PBEsol gives a neutral Sn-on-Ru antisite (next to 6 Sn and 3 U) in URuSn [P31m] (27-atom cell) a density of states within about 0.4 eV of the Fermi energy of 1.946 states/eV per atom, a spin polarization near the Fermi level of 65.23 %, a net spin magnetisation per cell of 15.5 Bohr magnetons and a largest local spin magnetic moment μ_spin of 1.724 Bohr magnetons.
r2SCAN predicts that the (010) surface of GaAl2AsSb2 [Cm] (4.2 Å film) has an electron affinity χ of 3.64 eV.